First-principles data

compound  case  theory  remark  result
(0001) surface of ruthenium, initially bare, with 1.3 hydrogen atoms added per square nanometer  recoil ejection of H from the surface, H recoil perpendicular to and away from the surface, outermost site, 3 H–Ru surface bonds, cell area 0.76 nm², 0 K  r2SCAN+rVV10 on r2SCAN geometries  the same calculation in r2SCAN missed its lab check on differences between elements' cohesive energies  frozen-atom removal energy (to take neutral H far away with every atom frozen) 3.03 eV
Si(100)-(2×1) surface with one OH and one H per dimer (all OH on one side of the dimer row) after substitution of Cl for OH at 2.5 sites/nm²  recoil ejection of Cl from the surface, PKA: Cl with 1 Cl–Si bond to the surface, depth from topmost atom: 0.16 Å, direction: outward normal, cell: 1.18 nm², temperature: 0 K  HSE06 on r2SCAN geometries  the same calculation in r2SCAN missed its lab check on differences between elements' cohesive energies  frozen-atom removal energy (to take neutral Cl far away with every atom frozen) 4.12 eV
bare AlN(10-10)  recoil ejection of N from the surface, kick along the outward normal to the N atom, which has 3 N-Al bonds to the surface and is outermost, 0.93 nm² cell at 0 K  r2SCAN+rVV10 on r2SCAN geometries  not checked against measurements  frozen-atom removal energy (to take neutral N far away with every atom frozen) 9.05 eV
(110) surface of tungsten, initially bare, with 28.3 hydrogen atoms added per square nanometer  recoil ejection of H from the surface, H recoil perpendicular to and away from the surface, outermost site, 1 H–W surface bond, cell area 0.85 nm², 0 K  PBEsol on r2SCAN geometries  the same calculation in r2SCAN missed its lab check on differences between elements' cohesive energies  frozen-atom removal energy (to take neutral H far away with every atom frozen) 2.62 eV
bare α-Al2O3(1-102)  recoil ejection of Al from the surface, Al sitting 0.41 Å below the top atom, 5-fold coordinated to substrate O, kicked straight out along the normal, lateral cell area 1.22 nm², 0 K  r2SCAN+rVV10 on r2SCAN geometries  not checked against measurements  frozen-atom removal energy (to take neutral Al far away with every atom frozen) 16.04 eV
α-cristobalite SiO2(101) with 4.9 Si-H per nm²  recoil ejection of SiH from the surface, SiH recoiling as a unit along the outward normal, bound to the surface by 3 Si–O bonds, its Si initially 1.35 Å below the uppermost atom, 1.63 nm² supercell at 0 K  HSE06 on r2SCAN geometries  not checked against measurements  frozen-atom removal energy (to take neutral SiH far away with every atom frozen) 16.22 eV
Si0.5Ge0.5(100)-(2×1), with one H on each dimer atom, then modified (added HCl: 1.6 per nm²)  recoil ejection of SiH2 from the surface, kick along the outward normal to the group SiH2 as a whole, which has 1 Si-Si and 1 Si-Ge bonds to the surface and whose Si lies 1.87 Å below the highest atom, 1.22 nm² cell at 0 K  r2SCAN meta-GGA  not checked against measurements  frozen-atom removal energy (to take neutral SiH2 far away with every atom frozen) 4.91 eV
structurally rearranged amorphous Si3N4 surface bearing NH2 and NH groups  recoil ejection of Si from the surface, Si sitting 3.29 Å below the top atom, 4-fold coordinated to substrate N, kicked straight out along the normal, lateral cell area 1.16 nm², 0 K  PBEsol on r2SCAN geometries  not checked against measurements; a learned potential made the glass  frozen-atom removal energy (to take neutral Si far away with every atom frozen) 15.44 eV
chlorinated monoclinic HfO2(-111), with 2.3 terminal Cl and 6.9 bridging Cl per nm²  recoil ejection of Cl from the surface, Cl recoil perpendicular to and away from the surface, outermost site, 1 Cl–Hf surface bond, cell area 1.31 nm², 0 K  r2SCAN meta-GGA  not checked against measurements  frozen-atom removal energy (to take neutral Cl far away with every atom frozen) 5.28 eV
initially bare TiN(100), then modified (N replaced by 3 F: 1.4 per nm²)  recoil ejection of F from the surface, F recoil perpendicular to and away from the surface, outermost site, 1 F–Ti surface bond, cell area 0.71 nm², 0 K  r2SCAN meta-GGA  not checked against measurements  frozen-atom removal energy (to take neutral F far away with every atom frozen) 6.11 eV
bare rutile SnO2(110)  recoil ejection of O from the surface, O recoil perpendicular to and away from the surface, outermost site, 2 O–Sn surface bonds, cell area 1.29 nm², 0 K  r2SCAN meta-GGA  not checked against measurements; not converged with the k-mesh  frozen-atom removal energy (to take neutral O far away with every atom frozen) 5.53 eV